Computed values

When PbCl2-type ThS2 is calculated with HSE, the calculated minimum direct band gap is 1.77 eV, the density ρ is 7.35 g/cm3 and the energy relative to the most stable decomposition products is 16 meV per atom. In the lab, it shows a density of 7.36 g/cm³ (theoretical density). We ran GGA-PBEsol on SrCdTl2 (P4/mmm) and found that its E_form is -0.25 eV/atom. When ScAgCl4 (P2/c, no. 13) is calculated with HSE, the calculated minimum direct band gap is 4.07 eV. When BeOsRuO (P3m1, no. 156) (wavelength: 633, thickness: 10) is calculated with r2SCAN, for the best-conducting or the mean polarisation (remark: above a zero of ε1 at 1.32 eV that is too damped to count), the ħω_p of the lowest plasmon (most conductive polarisation or polarisation average) is 8.89 eV. When SnBiTe (P3m1, no. 156) is calculated with r2SCAN+rVV10, from the optical spectrum, the conduction-electron plasma energy is 8.64 eV. We ran r²SCAN on Al2Sr3Ge2 (Immm, no. 71) and found that its degree of current spin polarization (negative when minority-spin dominated) is 0.0 %. We ran r²SCAN on Mo2ScNaO8 (P-3m1, no. 164) and found that its clamped-ion dielectric permittivity ε(∞) is 3.33, its lowest Γ-point optical vibrational wavenumber is 51 cm⁻¹, its maximum phonon frequency ω_max at Γ (with NAC) is 996 cm⁻¹ and its average frequency ω_avg of the polar lattice vibrations is 176 cm⁻¹. We ran r²SCAN on LiPd2Sb (Fm-3m) and found that its r2SCAN square-wire resistivity ρ (w = 8 nm, T = 300 K) is 32.0 μΩ cm. When NiMgSb (Pnma, no. 62) is calculated with r²SCAN, the width of the hyperbolic energy window is 0.00 eV, the CIELAB chroma C*ab is 10, the CIE 1976 lightness (L*) is 66, the red–green coordinate a* is 3, the b* is -9 and the smallest principal value of ħω_p is 3.57 eV. When Be2Ru2NiGe (P-3m1, no. 164) is calculated with r²SCAN, the E_form is -0.32 eV/atom. When CuLuGe (P6_3mc, no. 186) is calculated with PBEsol, Reuss's bound at 300 K, the Reuss lower bound on the bulk modulus at T = 300 K from GGA-PBEsol is 99.4 GPa. We ran r²SCAN on SnPbCa (R3m, no. 160) and found that its net magnetization is 0.00 Bohr magnetons per atom.